Calculated properties

[transition-state theory on ωB97M-V//r2SCAN+rVV10] a-SiO2 in the dried state (surface concentration of free OH: 1.4/nm²) with Si sites that are strained and exposed, reaction BuSH → SBu* + H* (by S-H scission, opening one of the surface's Si-O bonds; BuSH = butanethiol), 1.45 nm² supercell, gas pressure 10 Pa (remark: r2SCAN+rVV10 missed its lab check on sticking probabilities; one patch of a glass that a learned potential made; the product can fall back, so it assumes a further step that takes 1 s; the slab has a lower form): log10 of the site-normalised net rate (s⁻¹) at 150 °C, parallel reactions not considered = 4.3, log10 of the site-normalised net rate (s⁻¹) at 250 °C, parallel reactions not considered = 3.4, log10 of the site-normalised net rate (s⁻¹) at 350 °C, parallel reactions not considered = 0.8, log10 of the site-normalised net rate (s⁻¹) at 450 °C, parallel reactions not considered = -1.2
[r²SCAN] amorphous oxide with a metal composition of In:Ga:Zn = 5:1:3, O atom (bonded to 2 In and 1 Zn at 1.95 to 2.14 Å), defect-free, melt-quenched sample 2 (remark: such values missed their lab check; a learned potential made the glass): ¹⁷O NMR quadrupolar coupling parameter C_Q = 4.53 MHz, asymmetry parameter of the nuclear quadrupole interaction = 0.60
[r2SCAN+rVV10] amorphous Al2O3 with 7.2 OH/nm², reaction acetone → C3H5O* + H* (as an enolate), surface cell area 1.11 nm² (remark: one patch of a glass that a learned potential made; other bonds change too; the slab has a lower form): dTS(H–O) of the bond formed in the reaction = 1.23 Å, dTS(O–Al) of the bond formed in the reaction = 1.84 Å, C–H separation at the saddle point for the bond that breaks = 1.45 Å, lower limit on the imaginary-mode wavenumber at the TS = 1042 cm-1
[HSE06] h-BN in P63/mmc, K on B's site (remark: this charge state isn't settled): nearest-neighbor K-N distance (charge state +1) = 2.49 Å, off-center displacement of K (charge state +1) = 1.31 Å, nearest-neighbor K-N distance (charge state 0) = 2.46 Å, off-center displacement of K (charge state 0) = 1.42 Å, nearest-neighbor K-N distance (charge state -1) = 2.52 Å, off-center displacement of K (charge state -1) = 1.42 Å
[transition-state theory on HSE06-D3(BJ)//r2SCAN+rVV10] adsorbate-free Si(001)-(2×1) with one P atom immediately below the reaction site, reaction AsH3(g) → AsH2* + H* (dissociative adsorption) at the two atoms of one dimer (bare Si and bare Si), 2.36 nm² supercell (remark: r2SCAN+rVV10 missed its lab check on barriers; a lower path may exist; its electronic state is in doubt; the adsorbed state is at another site): log10 k (s⁻¹) for barrier crossing from the adsorbed state, 400 °C = 8.3, log10 k (s⁻¹) for barrier crossing from the adsorbed state, 600 °C = 9.2, log10 k (s⁻¹) for barrier crossing from the adsorbed state, 800 °C = 9.8, log10 k (s⁻¹) for barrier crossing from the adsorbed state, 1000 °C = 10.2
[r²SCAN] ruthenium substituted on the Al sublattice at the symmetric (101)[010] tilt grain boundary in θ-CuAl2, solute coverage 1.08 atoms/nm² (remark: not checked against measurements; a lower structure of the clean boundary exists): most-stable-site segregation energy, bulk CuAl2 same-site reference, negative when bound = -0.53 eV
[rev-vdW-DF2] CC(O)CHCO* on Ru(10-11): Bader net charge Q_ads = -1.65 e, adsorption-induced work function shift Δφ for a surface area of 0.93 nm² per adsorbate = -0.15 eV, harmonic ν_max of the adsorbate = 3083 cm-1
[DD-RSH-CAM] beta-Si3N4 in P63/m, interstitial Mg (remark: a lower state may be missing; a further charge may be stable; this method missed its lab check): highest stable defect charge state = 2 e, lowest thermodynamically stable charge state = 0.00 e
[ωB97M-V/SMD//B3LYP-D4] transformation of H2O2 plus Si(SiH3)2(OSiH3)2 into H2O plus Si(SiH3)(OSiH3)3 under aqueous conditions, 1 mol dm⁻³ in pure water, undissociated forms, no explicit solvent (remark: checked against only a few measurements): ΔrG(25 °C) = -549.4 kJ mol⁻¹, electronic energy of reaction = -566.6 kJ mol⁻¹
[r2SCAN ΔSCF on r2SCAN+rVV10 geometries] Ir(111) with a quarter monolayer of O adsorbed at fcc hollows in a (2×2) pattern, Si atom (bonded to 2 H and 2 I, and to O of the surface) of intact adsorbed SiH2I2, surface coverage 0.98 nm⁻² (remark: its lab check passed, but had no case like this; at best metastable, as a reacted form is lower): Fermi-referenced Si 2p3/2 XPS binding energy calibrated to a single measured peak = 100.53 eV
[r²SCAN] amorphous In-Ga-Zn oxide (In:Ga:Zn = 3:1:1), O atom (bonded to 2 In and 1 Zn; 2.70 Å from the defect) at an O vacancy holding two H (charge 0; as two H on metals; the missing O was bonded to 3 In and 1 Ga; nearest metals Ga at 1.8 Å, In at 2.3 Å, In at 2.7 Å, In at 2.7 Å and In at 3.4 Å) (remark: not checked against measurements; a learned potential made the glass; with the core hole its sign may differ): initial-state oxygen 1s core-electron binding energy minus its mean value in the film without defects = -0.31 eV, ΔEB(O 1s, initial state) with respect to the same site in the defect-free cell = -0.13 eV
[RPBE//rev-vdW-DF2] Cu(acac)2* on the Cu(111) surface, acac: acetylacetonate (remark: the same calculation in rev-vdW-DF2 missed its lab check): energy of adsorption (negative = exothermic) = 0.94 eV, E_form using solid Cu and CH4, H2O and H2 gases as references = 14.35 eV
[HSE06 + Boltzmann transport with a constant mean free path] orthorhombic Al1 Mg1 Si1 in Pnma, No. 62, r2SCAN-optimized geometry with lattice parameters b < a < c (remark: the same calculation in r2SCAN missed its lab check; so anisotropic that a polycrystal's value can lie far from the mean): apparent charge-carrier density from the modulus of the mean Hall constant at 295 K = 4.08 ×10²² cm⁻³, Hall mobility at 295 K normalized to a 1 nm mean free path = 1.03 cm²/(V s)
[RPBE//rev-vdW-DF2] dissociation of adsorbed CH3C(O)O into adsorbed CH2C(O)O and H on Rh(111) (remark: not checked against measurements): energy of reaction with all species adsorbed separately = 0.80 eV
[r2SCAN+rVV10] amorphous Si2N2O with 1.7 NH2, 3.4 OH and 3.4 NH per nm², reaction N-H* + Si3H8 → N-SiH2(SiH3)* + SiH4, 1.18 nm² cell (remark: one patch of a glass that a learned potential made; the slab has a lower form): dTS(H–Si) of the bond formed in the reaction = 2.51 Å, dTS(Si–N) of the bond formed in the reaction = 1.87 Å, N–H separation at the saddle point for the bond that breaks = 1.04 Å, Si-Si distance at the transition state, for a bond that the reaction breaks = 3.08 Å, lower limit on the imaginary-mode wavenumber at the TS = 75 cm-1
[PBE0-D3(BJ)] gas-phase reaction MnCp2 + NH3 → MnCp(NH2) + CpH (remark: a ground state's spin is unsure): imaginary frequency of the transition state (absolute value) = 539 cm-1, r‡(N···H), breaking = 1.600 Å, r‡(Mn···C), breaking = 3.316 Å, dTS(C-H), forming bond = 1.237 Å, dTS(Mn-N), forming bond = 1.991 Å
[scalar-relativistic r2SCAN] isolated neutral Sc–Bi diatomic system, lowest potential curve found, separated-atom asymptote set to zero (remark: not checked against measurements; lacks spin-orbit coupling, which matters here): E_int at R = 1.8 Å = 8.120 eV, E_int at R = 2 Å = 2.224 eV, E_int at R = 2.2 Å = -0.585 eV, E_int at R = 2.4 Å = -1.657 eV
[r2SCAN-D4//ωB97X-D3(BJ)] the gas-phase dissociative ionization e⁻ + SiHI → SiH + I⁺ + 2 e⁻ (remark: not checked against measurements): thermodynamic threshold (T = 0 K) = 13.42 eV
[LAK on r2SCAN geometries] GaN (P63mc) at a doping level of 2.7×10²¹ cm⁻³ (6.25% substitution of N by Si), periodically doped with neutral impurities, r2SCAN cell parameters from before doping, excluding SOC (remark: not checked against measurements; the valence band edge is ill-defined): calculated mean energy of the second-lowest majority-spin impurity band in the gap (above the valence band edge) = 0.78 eV, calculated bottom of the second-lowest majority-spin impurity band in the gap (above the valence band edge) = 0.48 eV, calculated top of the second-lowest majority-spin impurity band in the gap (above the valence band edge) = 1.74 eV, filling of the second-lowest majority-spin impurity band in the gap = 97 %, share on Si of the second-lowest majority-spin impurity band in the gap = 24 %, percentage of the second-lowest-energy majority-spin dopant-induced gap band residing on atoms next to silicon = 28 %
[r2SCAN on HSE06 geometries] c-Si, complex formed by a hydrogen interstitial defect and substitutional zinc, charge 0, spin 1/2, about C1 symmetry, nucleus: Zn with 1 H at 1.75 Å and 3 Si at 2.33 to 2.39 Å, part of the defect, 2.39 Å from the atom with the most spin (remark: probably depends on the cell's size; the sign means little, as η is near 1): CQ(⁶⁷Zn) = -36.6 MHz
[r2SCAN+rVV10] GaF3(01-12) slab at its fivefold-coordinated site, top Ga atom (originally bonded to 5 F) carrying 2 py (py = pyridine), 2.01 nm² supercell (remark: a state may be metastable): atoms-in-molecules (AIM) Bader charge of Ga = 2.11 e, sum of the Bader charges of the ligands = 0.37 e, distance the Ga atom is displaced outwards = 1.28 Å, smallest bond length linking the gallium atom to the surface = 1.88 Å, Nb(Ga–surface), remaining = 4
[HSE06] L12 TiPd3, geometry optimized at the r²SCAN level: ballistic conductance per unit area across the (001) plane = 0.234 ×10¹⁵ S/m², ballistic conductance per unit area across the (110) plane = 0.238 ×10¹⁵ S/m², ballistic conductance per unit area across the (111) plane = 0.237 ×10¹⁵ S/m²
[CCSD(T)//ωB97X-D3(BJ)] OH⁺ + Co + 2e⁻ fragmentation channel of gas-phase Co(OH) under electron ionization (remark: not checked against measurements): thermodynamic threshold (T = 0 K) = 16.69 eV
[ωB97M-V//r2SCAN+rVV10] C2H2/anatase-TiO2(101), clean surface, not dissociated, surface concentration 0.86E14 cm-2: adsorption energy, defined as E(adsorbate/surface) − E(surface) − E(free adsorbate) = -0.60 eV